{"compound": "Br9RbTi2", "space_group": "P2/c", "system": "H_i", "method": "DD-RSH-CAM", "trap level E_t − E_v (+1/0) [eV]": 1.84, "trap depth E_c − E_t (0/-1) [eV]": 1.56}
{"compound": "Sr2YTaO6", "space_group": "P21/c", "system": "Y vacancy", "method": "HSE06 hybrid DFT", "trap level E_t − E_v (+3/+2) [eV]": 0.97, "trap level E_t − E_v (+2/+1) [eV]": 1.19, "trap level E_t − E_v (+1/0) [eV]": 1.43, "trap depth E_c − E_t (+1/0) [eV]": 4.04}
{"compound": "As2O6Sr", "space_group": "P-31m", "system": "Mo_As", "method": "DD-RSH-CAM", "trap level E_t − E_v (0/-1) [eV]": 5.53, "trap depth E_c − E_t (0/-1) [eV]": 2.07}
{"compound": "AsPRu", "space_group": "Pmn2_1", "system": "V_P", "method": "HSE06 hybrid DFT", "trap level E_t − E_v (-1/-2) [eV]": 0.86, "trap depth E_c − E_t (-1/-2) [eV]": 0.14}